compound; space group; case; method; remark; result
MgO; Fm-3m; Ga on Mg's site next to a vacancy of O, in its lowest form at each charge; r2SCAN; not checked against measurements; "(+/0) charge transition level above the VBM 4.69 eV; rate of change with pressure of ET − EV for the (+1/0) level 34 meV/GPa; pressure coefficient of EC − ε(+1/0) 27 meV/GPa"
tungstenite (WS2); P6_3/mmc; S-site C paired with S-site N, 2H polytype, at the measured lattice, charge -1, C3v symmetry, local vibrational mode: the 2nd highest of 4, shared by the defect's C and N; r2SCAN; -; "proportion of the vibrational mode's kinetic energy localised on the carbon of the defect 0.58; proportion of the vibrational mode's kinetic energy localised on the nitrogen of the defect 0.37; inclination to the c axis of the motion of the carbon atom in the defect 0 deg"
alpha-Al2O3; -; Al-site Zr paired with Al-site Zr, charge +1, spin 1/2, about D3 symmetry, nucleus: O with 3 Al at 1.85 to 2.00 Å and 1 Zr at 2.02 Å, 2.02 Å from the atom with the most spin, mean of 6 alike; HSE06; -; "isotropic ¹⁷O hyperfine constant A_iso -2.03 MHz; ¹⁷O anisotropic hfi parameter (A∥ − a)/2 -2.04 MHz; atomic spin population (Voronoi partitioning) 0.017 electrons; PAW-sphere p spin population of the atom 0.005 electrons"
clean Rh(111) single-crystal surface; -; ordered monolayer of the phosphonic acid C11H25O4P (R-PO(OH)2 → RPO3H* + ½ H2, R = 11-hydroxyundecyl); rev-vdW-DF2; "not checked against measurements; a small difference, which magnifies errors"; "energy change per molecule added on taking the packing density from 3.22 to 4.02 per nm² (negative if energy is released) -2.5 eV; energy change per molecule added on taking the packing density from 4.02 to 4.60 per nm² (negative if energy is released) -2.3 eV"
amorphous In-Ga-Zn oxide (In:Ga:Zn = 3:2:1); -; "O atom (bonded to 1 In, 1 Ga and 1 Zn; 2.57 Å from the defect) at an O vacancy (charge 0; the missing O was bonded to 1 In, 1 Ga and 1 Zn; nearest metals In at 1.8 Å, Ga at 2.5 Å, Zn at 2.6 Å, Zn at 2.7 Å and In at 3.3 Å)"; LAK on r²SCAN geometries; "such values missed their lab check; a learned potential made the glass; it may ionize in a larger cell"; C_Q (e²qQ/h) of ¹⁷O 4.67 MHz
gas-phase ion-pair formation e⁻ + CrCp(OH) → CrCp⁺ + OH⁻ + e⁻; -; -; CCSD(T)//ωB97X-D3(BJ); not checked against measurements; thermodynamic energy threshold E_thr at 0 K 9.15 eV
amorphous In-Zn oxide (In:Zn = 1:5); -; "Zn atom (bonded to 4 O and 1 H; to 5 O without the defect; 1.70 Å from the defect) at an O vacancy holding one H (charge -1; as H on metal; the missing O was bonded to 4 Zn; nearest metals Zn at 1.7 Å, Zn at 1.8 Å, Zn at 1.9 Å, Zn at 2.1 Å and Zn at 3.2 Å)"; LAK on r²SCAN geometries; "such values missed their lab check; a learned potential made the glass; it may ionize in a larger cell; metals trap two of the electrons, and in HSE06 such forms are almost never as stable as charge +1"; zinc-67 quadrupolar coupling C_Q 9.2 MHz
CH2OH adsorbed on Mo(110) precovered with 2.3 (EtCp) per nm²; -; 1.75 nm² cell; rev-vdW-DF2; -; "shortest C-Mo distance (adsorbate C, surface Mo) 2.24 angstrom; shortest H-Mo distance (adsorbate H, surface Mo) 2.16 angstrom; shortest O-Mo distance (adsorbate O, surface Mo) 2.29 angstrom; longest C-H bond length in the adsorbate 1.13 angstrom; internal C-O bond length of the adsorbate 1.50 angstrom; internal O-H bond length of the adsorbate 0.98 angstrom"
amorphous In-Ga-Zn oxide (In:Ga:Zn = 1:3:6); -; "Zn atom (bonded to 4 O; to 5 O without the defect; 2.47 Å from the defect) at an O vacancy holding one H (charge +1; as H on metal; the missing O was bonded to 3 In and 1 Zn; nearest metals In at 2.2 Å, In at 2.5 Å, Zn at 2.5 Å, In at 2.5 Å and In at 3.0 Å)"; r2SCAN; "not checked against measurements; a learned potential made the glass; without the cell's charged background, about 0.2 eV higher per unit of positive charge; with the core hole its sign may differ"; "initial-state Zn 1s core-level binding energy shift relative to the Zn average in the defect-free film 0.48 eV; initial-state Zn 1s core-level binding energy shift relative to the same atom in the defect-free structure 0.28 eV"
pristine monoclinic HfO2(-111); -; W atom (bonded to 6 C) of intact adsorbed W(CO)6, surface coverage 0.76 nm⁻²; r²SCAN on r²SCAN+rVV10 geometries; -; "Bader effective charge of tungsten in the ground state 1.59 e; net Bader charge of the core-ionized tungsten atom, core-hole charge included 1.31 e; number of electrons gained by the adsorbate on core-hole formation from Bader analysis, which overestimates the charge transfer 0.16"
Cu; Fm-3m; cleavage fracture on a (111) plane decorated with Sn_Cu substitutional defects, 2.01 Sn atoms/nm² (1 per 9 primitive surface cells), charge-neutral supercell, cleaved between atomic layers 2.06 Å apart; RPBE on rescaled r²SCAN geometries; not checked against measurements; "change in unrelaxed cleavage energy per Sn atom with respect to the pristine crystal -0.85 eV; σ_max of the rigid traction–separation curve (estimated at the r²SCAN peak position) 15.7 GPa; relative change in peak traction compared with the pure crystal, estimated at the r2SCAN peak opening -9.5 %"
amorphous In-Ga-Zn oxide (In:Ga:Zn = 1:1:4); -; "O atom (neighbours Zn at 1.88 Å (which has 4 O), Zn at 2.01 Å (4 O), In at 2.17 Å (4 O), In at 2.38 Å (4 O); 2.62 Å from the defect) at an O vacancy holding one H (charge -1; as H on metal; the missing O was bonded to 1 In, 1 Ga and 2 Zn; nearest metals Ga at 1.9 Å, Zn at 2.1 Å, In at 2.4 Å, Zn at 2.6 Å and In at 3.3 Å)"; LAK on r²SCAN geometries; "such values missed their lab check; a learned potential made the glass; it may ionize in a larger cell; metals trap two of the electrons, and in HSE06 such forms are almost never as stable as charge +1"; "C_Q (e²qQ/h) of ¹⁷O -1.94 MHz; EFG tensor asymmetry 0.88"
the gas-phase ligand exchange SiCl(CH3)3 + GeH4 → SiHCl(CH3)2 + GeH3CH3; -; -; transition-state theory with Eckart tunneling on PW6B95-D3(BJ)//ωB97X-D3(BJ); not checked against measurements; "log₁₀ of the second-order rate constant (cm³ molecule⁻¹ s⁻¹) in the infinite-pressure limit at 100 °C -56.6; log₁₀ of the second-order rate constant (cm³ molecule⁻¹ s⁻¹) in the infinite-pressure limit at 200 °C -47.6; log₁₀ of the second-order rate constant (cm³ molecule⁻¹ s⁻¹) in the infinite-pressure limit at 300 °C -41.7; log₁₀ of the second-order rate constant (cm³ molecule⁻¹ s⁻¹) in the infinite-pressure limit at 400 °C -37.5"
clean NiAl(110); -; O atom (bonded to H and C, and to Al of the surface) of intact adsorbed phenol, surface coverage 1.08 nm⁻²; r²SCAN on r²SCAN+rVV10 geometries; -; "Bader effective charge of oxygen in the ground state -1.30 e; net Bader charge of the core-ionized oxygen atom, core-hole charge included -0.88 e; number of electrons gained by the adsorbate on core-hole formation from Bader analysis, which overestimates the charge transfer 0.41"
Si(100)-(2×1), with one NH2 and one H on each dimer, and every NH2 on the same side of the row; -; "band of the C-H stretch of CH2 bonded to C and N (the higher in wavenumber of 2 such; 3 modes per cell) at the reacting site after the step N-H* + Hf(NEtMe)4 → N-Hf(NEtMe)3* + HNEtMe, 1.2 nm² cell"; r²SCAN+rVV10; the product may have lower forms; "intensity-weighted band center in the harmonic approximation 2999 1/cm; 0→1 transition wavenumber (Morse oscillator estimate) 2867 1/cm; ω_harm (D in place of H) 2215 1/cm"
clean (111)B surface of GaAs with 2×2 reconstruction; -; reaction Zn(CH3)2(g) → ZnCH3* + CH3* (dissociative adsorption) at two atoms of one trimer (bare As and bare As), 1.66 nm² surface cell; RPBE//r²SCAN+rVV10; r2SCAN+rVV10 missed its lab check on barriers; "surface reaction barrier from the adsorbed reactant, E_act 1.12 eV; transition state energy with respect to the isolated reactants 1.61 eV; reverse barrier 1.48 eV; effective energy barrier (largest climb from any state to any later state on the path) 1.61 eV"
zinc-blende ZnS; F-43m; C interstitial; r²SCAN with HSE06 band edges; "a lower state may be missing; a charge may not be stable; the host's gap may be too narrow"; "(2+/+) charge transition level above the VBM 0.54 eV; (2+/+) charge transition level below the CBM 2.84 eV"
RuAl; Pm-3m; Y migration by the vacancy mechanism, on Ru's site, paired with a vacancy of Ru; PBEsol on r²SCAN geometries; not checked against measurements; solute–vacancy binding energy (positive = attractive) 0.19 eV
uncovered (0001) face of ruthenium; -; "Cl atom (bonded to Si, and to Ru of the surface; one of 2 alike) of intact adsorbed SiMe2Cl2, surface coverage 0.99 nm⁻²"; RPBE ΔSCF on r²SCAN+rVV10 geometries; "not checked against measurements; at best metastable, as a reacted form is lower"; core-level Cl 2p3/2 binding-energy shift (relative to Cl bonded to Si in gaseous SiMe2Cl2, after adding the adsorbate-free surface's work function) -0.59 eV
interstitial chlorine just below the Co/Si-terminated (110) surface of CoSi2; -; 1.2 × 10¹⁴ Cl atoms/cm², most stable position in the 2.15–4.3 Å depth range; rev-vdW-DF2; metastable, as a structure with a displaced host atom lies over 1 eV lower; "maximum atomic displacement d_max in the host 1.08 angstrom; elastic strain energy stored in the host lattice 3.67 eV"
uncovered (111) face of iridium; -; band of the Ir-F stretch of F bonded to Ir and Mo (2 modes per cell) at the reacting site after the step MoF6 → MoF5* + F*, cell area 1.0 nm²; rev-vdW-DF2; "such values missed their lab check in r2SCAN+rVV10; the product may have lower forms"; intensity-weighted band center in the harmonic approximation 394 1/cm
w-AlN; -; Al-site Co, charge -2, spin 1, about C1 symmetry, nucleus: Al with 4 N at 1.81 to 1.92 Å, 3.02 Å from the atom with the most spin; DD-PBE0 on HSE06 geometries; the isotropic part lacks core polarization; "²⁷Al Fermi contact coupling A_iso 4.06 MHz; ²⁷Al dipolar hyperfine coupling b (A∥ = a_iso + 2b) 0.71 MHz"
beta-Ga2O3; C2/m; Ga-site Pb, charge 0, spin 1/2, on the Ga site with 6 O at a mean 2.00 Å, about Cs symmetry, nucleus: Ga with 6 O at 1.92 to 2.10 Å, 5.49 Å from the atom with the most spin, mean of 2 alike; PBEsol on HSE06 geometries; this charge is never the stable one; "⁶⁹Ga quadrupole coupling constant 12.4 MHz; atomic spin population (Voronoi partitioning) 0.001 electrons"
SiO2(101) (α-cristobalite, 4.9 single silanols/nm²); -; band of the antisymmetric C-H stretch of CH3 bonded to C (12 modes per cell) at the reacting site after the step O-H* + Hf(OiPr)4 → O-Hf(OiPr)3* + iPrOH, cell area 1.6 nm²; PBEsol; "not checked against measurements; another conformer than in r2SCAN+rVV10; the product may have lower forms"; surface-normal component of the infrared intensity per cell 49 km/mol